{"formula": "Ni6Co2Ti3Sc", "sg": "Cm", "xc": "r²SCAN", "remark": "doubtful: a missing or small moment may come from starting with too little spin, or none", "V/N [Å³ per atom]": 12.4}